Computed values

At the rev-vdW-DF2 level, Pt_4 on β-Si3N4(10-10) (4.5 NH2 nm⁻² and 4.5 NH nm⁻²) (unreacted with the surface) (remark: the same calculation in r2SCAN+rVV10 missed its lab check; rests on an intact structure that is metastable against reacting with the surface; the flat form isn't level) shows an energy change on going from the flat-lying to the heaped or upright form of -0.01 eV.
At the r2SCAN+rVV10 level, a 5-atom Mn cluster on TiN(111) terminated by a complete O layer at the positions of the next N layer (unreacted with the surface) (remark: this method missed its lab check; an idealized termination) shows an energy change on going from the flat-lying to the heaped or upright form of 0.17 eV.